Calculated properties

With rev-vdW-DF2, we obtain for dissociation of adsorbed SiH₂I₂ into adsorbed SiHI₂ and adsorbed H on Ni-terminated δ-Ni₂Si(100), axes ordered b < a < c, at a CH₂CHCH₂ precoverage of 2.9 nm⁻² (1.05 nm² surface supercell) (remark: not checked against measurements; the layer rearranges into a higher form than its reference, and a lower one may exist; it may split as it lands) a reaction energy (each species adsorbed separately) of -0.48 eV.
Calculations on an N atom (in C4H12NSi; bonded to 2 C and Si, and to Hf of the surface) of the adsorbed product of the step SiH2(NEt2)2 → SiH2(NEt2)* + NEt2* on bare monoclinic HfO2(-111) (coverage 0.76 per nm²) with HSE06 ΔSCF on r2SCAN+rVV10 geometries (remark: not checked against measurements; the product may have lower forms) yield a core-level N 1s binding-energy shift (relative to N bonded to 2 C and Si in gaseous SiH2(NEt2)2) of 0.86 eV.
With binary-encounter-Bethe (BEB) theory on G0W0 levels//ωB97X-D3(BJ), we obtain for gaseous VOF (name: fluorooxovanadium) (remark: not checked against measurements) a total electron-impact ionization cross section at 10 eV of 0.0419 Å², a total electron-impact ionization cross section at 12 eV of 0.167 Å², a total electron-impact ionization cross section at 15 eV of 0.822 Å², a total electron-impact ionization cross section at 20 eV of 2.21 Å², a total electron-impact ionization cross section at 30 eV of 4.09 Å² and a total electron-impact ionization cross section at 50 eV of 5.89 Å².
Calculations on tetragonal tin oxide (SnO₂) in #136 (rutile-type, pulled along [001] with all other stress components at zero) with r²SCAN (remark: past the first instability in r2SCAN) yield a stiffness of the softest long-wavelength acoustic wave (at 22.5% tensile strain) of 8.3 GPa.
With HSE06, we obtain for Te at the O position (Te_O) in monoclinic ZrO₂ (charge +1, spin 1/2, on the O site with 3 Zr at a mean 2.09 Å, about C1 symmetry, nucleus: O with 4 Zr at 2.09 to 2.38 Å, 2.87 Å from the atom with the most spin) (remark: this charge is never the stable one) a net p spin on the atom (in its PAW sphere) of 0.009 electrons.
With G0W0@ωB97X-D3(BJ)//ωB97X-D3(BJ), we obtain for gaseous (SiCl3)2O (name: hexachlorodisiloxane) a binding energy of occupied level 7 (counted from the highest, with levels of like energy grouped) of 14.0 eV, a binding energy of occupied level 8 (counted from the highest, with levels of like energy grouped) of 15.1 eV, a binding energy of occupied level 9 (counted from the highest, with levels of like energy grouped) of 16.1 eV, a binding energy of occupied level 10 (counted from the highest, with levels of like energy grouped) of 16.1 eV, a binding energy of occupied level 11 (counted from the highest, with levels of like energy grouped) of 16.5 eV and a binding energy of occupied level 12 (counted from the highest, with levels of like energy grouped) of 17.6 eV.
With PBEsol on r2SCAN geometries, we obtain for vacancy-mediated In diffusion in cubic hafnium carbide (HfC) in #225 (replacing carbon, with a carbon-site vacancy as its partner) (remark: not checked against measurements; activation energies built on it missed their lab check) a migration barrier (in all three dimensions) of 3.56 eV and a top of the highest hop in which the guest moves (above the lowest guest-vacancy pair) of 2.39 eV.
Calculations on polar orthorhombic (Pca21) ZrO2 with Sn on 6.25% of the cation sites ((111) film at 0% biaxial strain, one quasi-random Zr30Sn2O64 cell, uniform polarization reversal through the tetragonal structure) with r2SCAN+rVV10 yield a mean travel of the anions relative to the cations of 0.559 Å and an effective charge of an anion over its travel of -1.96 e.
Calculations on interstitial C near the interface of nitrided SiO2 on the polar faces of 4H-SiC (0.6 Å into the amorphous SiO2 from interface 2, the C face, (000-1), of 4H-SiC against nitrided SiO2, bonded to 1 C + 3 Si at charge +2, bonded to 1 C + 2 Si at charge -4) with HSE06 (remark: one site in one model; includes a wider rearrangement of the stack; its depth differs with its charge; this method missed its lab check) yield a transition level above valence band of 4H-SiC (+2/0) of 0.30 eV, a transition level below conduction band of 4H-SiC (+2/0) of 2.83 eV, a transition level above valence band of amorphous SiO2 (+2/0) of 2.58 eV and a transition level below conduction band of amorphous SiO2 (+2/0) of 4.89 eV.
With DD-PBE0 on HSE06 geometries, we obtain for the Ge–Au complex (Ge_Si–Au_Si) in diamond cubic Si in #227 (charge +1, spin 1, about Cs symmetry, nucleus: Ge with 3 Si at 2.39 to 2.40 Å and 1 Au at 2.57 Å, part of the defect, 2.57 Å from the atom with the most spin) (remark: the ground state is unsure) a net spin on the atom (in its Voronoi cell) of 0.036 electrons.
Calculations on F at the O position (F_O) in α-Al₂O₃ (μ_tot(q = +1) = 0 μB, μ_tot(q = 0) = 1 μB) with r²SCAN (remark: one charge is never the lowest (negative U); one charge would lose its carrier to a band) yield a mass-weighted displacement ΔQ between the charge states (+1/0) of 2.59 amu^½ Å and a largest displacement of an atom between the charge states (+1/0) of 0.46 Å.
With harmonic transition-state theory on optB88-vdW//rev-vdW-DF2, we obtain for the reaction Ru(hfac)2(CO)2* + O* → Ru(hfac)2(CO)* + CO2* on Ru(0001) (hfac: hexafluoroacetylacetonate) (remark: the same calculation in rev-vdW-DF2 missed its lab check on barriers; a lower path, on which other bonds change too, may exist) a log10 of the forward rate constant in s⁻¹ (200 °C, per site at unit coverages) of -8.1, a log10 of the forward rate constant in s⁻¹ (300 °C, per site at unit coverages) of -4.4, a log10 of the forward rate constant in s⁻¹ (400 °C, per site at unit coverages) of -1.8 and a log10 of the backward rate constant in s⁻¹ (300 °C, per site at unit coverages) of -4.5.
Calculations on the reaction Si-O + HCl → Si-Cl + H-O of one molecule with one Si-O bond in amorphous Zn2SiO4 (at one 1.63 Å bond picked as typical, with the attacked Si bonded to 4 O, and the leaving O to 1 Si and 2 Zn at angles of 122° and 129° to the bond, in the product) with r2SCAN+rVV10 (remark: a learned potential made the glass; other bonds change too; the molecule falls apart with no barrier) yield a distance from the attacked Si to the leaving O of 3.13 Å, a distance from the attacked Si to the molecule's Cl of 2.06 Å, a distance from the molecule's Cl to the transferred H of 3.89 Å and a distance from the leaving O to the transferred H of 0.98 Å.
With RPBE on rescaled r2SCAN geometries, we obtain for I at a vacancy trap on the Ta sublattice of hexagonal tantalum nitride (TaN) in #187 (6 N and 8 Ta around I, counting Ta vacancy formation relative to pure Ta, I supplied by HI with loss of H₂) (remark: not checked against measurements) a solution energy (without zero-point energy) of 8.70 eV and a solution energy (with zero-point energy from r2SCAN) of 8.72 eV.
Calculations on Bi on Ge's site next to C on Ge's site in diamond-cubic Ge in Fd-3m (at the measured lattice, charge 0, spin 1/2, about C3v symmetry, nucleus: Ge with 4 Ge at 2.45 Å, 10.5 Å from the atom with the most spin, mean of 3 alike) with r2SCAN on HSE06 geometries (remark: the isotropic part lacks core polarization) yield an isotropic ⁷³Ge hyperfine coupling a of -7.53 MHz and an axial ⁷³Ge hyperfine coupling b (A∥ = a + 2b) of -0.27 MHz.
With harmonic transition-state theory on rev-vdW-DF2, we obtain for the elementary step HfH(NH₂)Cl* → HfHCl* + NH₂* on HfN(100) with mixed Hf/N termination (remark: this method missed its lab check on barriers) a log10 of the forward rate constant in s⁻¹ (200 °C) of 0.1, a log10 of the forward rate constant in s⁻¹ (300 °C) of 2.4, a log10 of the forward rate constant in s⁻¹ (400 °C) of 4.0 and a log10 of the backward rate constant in s⁻¹ (300 °C, per site at unit coverages) of 9.7.
With G0W0@ωB97X-D3(BJ)//ωB97X-D3(BJ), we obtain for gaseous Mo(PhEt)(CO)3 (name: tricarbonyl(ethylbenzene)molybdenum) (remark: not checked against measurements) a binding energy of occupied level 1 (counted from the highest, with levels of like energy grouped) of 7.2 eV, a binding energy of occupied level 2 (counted from the highest, with levels of like energy grouped) of 10.6 eV, a binding energy of occupied level 3 (counted from the highest, with levels of like energy grouped) of 10.9 eV, a binding energy of occupied level 4 (counted from the highest, with levels of like energy grouped) of 12.6 eV, a binding energy of occupied level 5 (counted from the highest, with levels of like energy grouped) of 12.8 eV and a binding energy of occupied level 6 (counted from the highest, with levels of like energy grouped) of 12.8 eV.
Calculations on the aqueous Si(OH)F₂-OSiH₃ + F⁻ reaction (Si–O cleavage, SiO₂ cluster model) (with 4 extra explicit water molecules and 1 M etchant, via an associative route) with B3LYP-D4/C-PCM (remark: this method missed its lab check) yield a Gibbs energy rise at 25 °C (between the two points that set ωB97M-V's barrier) of 58.2 kJ/mol.
Calculations on an O atom (bonded to 2 In and 1 Ga; 3.10 Å from the defect) at an O vacancy (charge 0; the missing O was bonded to 1 In and 2 Ga; nearest metals In at 1.5 Å, Ga at 1.9 Å, In at 3.2 Å, Ga at 3.2 Å and Ga at 3.4 Å) in amorphous oxide of In and Ga in the atomic ratio 2:1 with HSE06 on r2SCAN geometries (remark: such values missed their lab check; a learned potential made the glass; includes a lasting rearrangement of the glass) yield a quadrupole coupling C_Q of ¹⁷O of 4.35 MHz.
With rev-vdW-DF2, we obtain for the band of the twist of CH2 bonded to two C (mixed with the bend of CH bonded to two C and Ru; wag of CH2 bonded to C and Ir; the lower in wavenumber of 2 such; one mode per cell) at the reacting site after the step Ru(EtCp)2 → C14H17Ru* + H* (Ru(EtCp)2 dissociates at a C-H bond of an ethyl's CH3) on uncovered (111) face of iridium (1.0 nm² supercell) (remark: not checked against measurements; the product may have lower forms) an infrared intensity (per cell, field normal to the surface) of 0.2 km/mol.
With rev-vdW-DF2, we obtain for an isolated Ge adatom on O-terminated TiN(111) (a full O monolayer in place of the next N layer) (remark: the same calculation in r2SCAN+rVV10 missed its lab check on barriers; an idealized termination) a hopping diffusion barrier in the easiest direction of 0.245 eV.
Calculations on the Mg–Ca complex (Mg_Al–Ca_Al) in wurtzite AlN (charge 0, spin 1, about Cs symmetry, nucleus: N with 4 Al at 1.86 to 1.90 Å, 2.79 Å from the atom with the most spin, mean of 2 alike) with r2SCAN on HSE06 geometries (remark: the ground state is unsure) yield a net spin on the atom (in its Voronoi cell) of 0.065 electrons.
Calculations on a Si dangling bond back-bonded to three O atoms near the interface of SiO₂ on Si₀.₅Ge₀.₅(001) strained to Si (3.6 Å into the amorphous SiO2 from interface 2, total charge 0, reaction: Si• + HF → Si-F + H) with r2SCAN+rVV10 (remark: one path at one site in one model; not checked against measurements) yield a reaction energy from separated reactants to separated products of -1.10 eV.
With r²SCAN, we obtain for P at the O position (P_O) in orthorhombic ordered Mg₀.₅Zn₀.₅O in #26 (chemically ordered alloy, host site 2a with 2 Mg/2 Zn coordination, d_avg = 1.98 Å) (remark: the spin is unsure) a unpaired electrons (charge +7) of 0.0, a unpaired electrons (charge +5) of 0.0, a unpaired electrons (charge +3) of 0.0, a unpaired electrons (charge 0) of 1, a unpaired electrons (charge -1) of 0.0 and a local moment on the P atom (charge 0, in its PAW sphere) of 0.33 μB.